Simulation summary

## MnS (P4/nmm), at 2 GPa
GGA-PBE results
total magnetic moment per atom: 0.65 μB per atom

## Cr$_{2}$Cu$_{2}$PAs (P4mm), +3.6% [110]/[001] shear strain
LDA results
total magnetic moment per atom: 0.03 μB per atom

## Cu$_{3}$Co (Cmmm)
GGA-PBE results
total magnetic moment per atom: 0.32 μB per atom

## Fe3PtPd4Ni4 (Pmm2)
GGA-PBE results
total magnetic moment per atom: 1.12 μB per atom

## Fe$_{2}$N$_{3}$ (P-3m1)
r²SCAN results
total magnetic moment per atom: 1.00 μB per atom

## chromium(II) fluoride (P2$_{1}$/c), +2.25% [100] uniaxial strain
GGA-PBEsol results
total magnetic moment per atom: 1.33 μB per atom

## VHf$_{2}$S$_{4}$Se$_{2}$, ultrathin sheet
r²SCAN results
total magnetic moment per atom: 0.12 μB per atom

## corundum vanadium sesquioxide, +3% [0001]/[1-100] shear strain
LDA results
total magnetic moment per atom: 0.42 μB per atom

## hexagonal tungsten vanadium selenide (WVSe4) (P-6m2), lattice fixed to that of WVS4
PBE+D3(BJ) results
total magnetic moment per atom: 0.09 μB per atom

## CeTl$_{3}$F$_{6}$ (Fm-3m), under 0.5 GPa
HSE results
total magnetic moment per atom: 0.10 μB per atom

## HfMnGe (P-62m)
r²SCAN results
total magnetic moment per atom: 0.89 μB per atom

## GaMnPt$_{2}$ (Fm-3m), at the lattice parameters of Co$_{2}$MnGa
GGA-PBEsol results
total magnetic moment per atom: 0.90 μB per atom

## FeRuBi$_{2}$O$_{6}$ (C2/m)
LDA results
total magnetic moment per atom: 0.45 μB per atom

## Bi2FeAlO6 (Pmm2), +1% biaxial strain in the (001) plane
rev-vdW-DF2 results
remark: not the ground state
total magnetic moment per atom: 0.50 μB per atom

## RbCaMn4Sb4 (P4/mmm)
GGA-PBE results
total magnetic moment per atom: 0.00 μB per atom

## Co$_{5}$Ir (Amm2)
GGA-PBEsol results
total magnetic moment per atom: 1.36 μB per atom

## Ru$_{2}$CaSrO$_{6}$ (P4/mmm), under 8 GPa
PBEsol+D3(BJ)-ATM results
remark: doubtful
total magnetic moment per atom: 0.33 μB per atom

## FeCrSiGe (P21), -0.5% biaxial strain in the (100) plane
GGA-PBEsol results
total magnetic moment per atom: 0.31 μB per atom

## Cs2V2O3F2 (C2/m)
r²SCAN results
total magnetic moment per atom: 0.00 μB per atom

## RbSbV2O7 (P2/c)
r²SCAN results
total magnetic moment per atom: 0.18 μB per atom

## Al$_{6}$Ga$_{3}$Cr$_{3}$Si (P6$_{3}$/mmc)
GGA-PBE results
total magnetic moment per atom: 0.00 μB per atom

## TaVO$_{4}$ (Cmmm), (100) in-plane biaxial strain of +0.5%
LDA results
total magnetic moment per atom: 0.33 μB per atom

## Bi$_{4}$Mn$_{2}$MgCa (Pmm2), under 6 GPa
LDA (VWN) results
total magnetic moment per atom: 0.00 μB per atom

## IrCo2Ni (Pmmm), +1.2% shear strain between [010] and [001]
GGA-PBE results
remark: not the ground state
total magnetic moment per atom: 1.02 μB per atom

## rock-salt nickel oxide, (001) in-plane biaxial strain of +2%
r²SCAN results
remark: not the ground state
total magnetic moment per atom: 1.00 μB per atom

## L12 Ni$_{3}$Fe
GGA-PBE results
total magnetic moment per atom: 1.19 μB per atom
lab value: saturation moment per atom = 1.22 μB (single crystal, 300 K, atomically ordered, volume magnetization)

## CrTa$_{3}$O$_{8}$ (Immm)
r²SCAN results
total magnetic moment per atom: 0.23 μB per atom

## B2 iron rhodium (Pm-3m), (001) in-plane biaxial strain of -1.5%
GGA-PBEsol results
total magnetic moment per atom: 2.10 μB per atom
lab value: unstrained FeRh (CsCl-type, Pm-3m): saturation moment per atom = 1.85 μB (polycrystal, 52.0 at.% Rh; high-temperature ferromagnetic phase, extrapolated to 0 K, magnetization)

## Ni$_{4}$PdFe$_{3}$Mn$_{2}$ (P4mm)
LDA results
total magnetic moment per atom: 1.81 μB per atom

## MoCrO$_{6}$ (P4/mmm)
LAK results
remark: doubtful
total magnetic moment per atom: 0.00 μB per atom

## AlCrBaO$_{4}$ (C2)
r²SCAN results
total magnetic moment per atom: 0.43 μB per atom

## BaLaCrO4 (Cmcm)
PBE+U results
total magnetic moment per atom: 0.00 μB per atom